DFT results

FeGa3 [P42/mnm] by DFT (r2SCAN) → rms displacement along one axis (Fe, 0 K) 3.6 pm, rms displacement along one axis (Fe, 300 K) 5.9 pm, rms displacement along one axis (Ga, 0 K) 4.3 pm, rms displacement along one axis (Ga, 300 K) 8.6 pm
Na2PdC2 [P-3m1] by DFT (r2SCAN) → rms displacement along one axis (C, 0 K) 6.6 pm, rms displacement along one axis (C, 300 K) 12.6 pm, rms displacement along one axis (Na, 0 K) 7.5 pm, rms displacement along one axis (Na, 300 K) 16.2 pm, rms displacement along one axis (Pd, 0 K) 4.5 pm, rms displacement along one axis (Pd, 300 K) 13.1 pm
Li2TaNbO6 [R3] by DFT (r2SCAN) → rms displacement along one axis (Ta, 0 K) 2.7 pm, rms displacement along one axis (Ta, 300 K) 5.6 pm
CuGaTeSe [Cc] by DFT (r2SCAN) → rms displacement along one axis (Te, 0 K) 3.8 pm, rms displacement along one axis (Te, 300 K) 9.6 pm
α-tin monosulfide [Pnma] by DFT (r2SCAN) → rms displacement along one axis (S, 0 K) 5.6 pm, rms displacement along one axis (S, 300 K) 11.6 pm, rms displacement along one axis (Sn, 0 K) 4.4 pm, rms displacement along one axis (Sn, 300 K) 12.2 pm
Cd4Te3S [Pmm2] by DFT (r2SCAN) → rms displacement along one axis (S, 0 K) 5.5 pm, rms displacement along one axis (S, 300 K) 13.0 pm, rms displacement along one axis (Cd, 0 K) 4.9 pm, rms displacement along one axis (Cd, 300 K) 15.7 pm, rms displacement along one axis (Te, 0 K) 4.3 pm, rms displacement along one axis (Te, 300 K) 13.7 pm
chalcopyrite-type zinc germanium phosphide by DFT (r2SCAN) → rms displacement along one axis (P, 0 K) 4.7 pm, rms displacement along one axis (P, 300 K) 7.9 pm, rms displacement along one axis (Zn, 0 K) 4.5 pm, rms displacement along one axis (Zn, 300 K) 9.2 pm, rms displacement along one axis (Ge, 0 K) 3.9 pm, rms displacement along one axis (Ge, 300 K) 7.7 pm
B1 lead selenide by DFT (r2SCAN) → rms displacement along one axis (Se, 0 K) 4.6 pm, rms displacement along one axis (Se, 300 K) 10.5 pm, rms displacement along one axis (Pb, 0 K) 4.0 pm, rms displacement along one axis (Pb, 300 K) 12.2 pm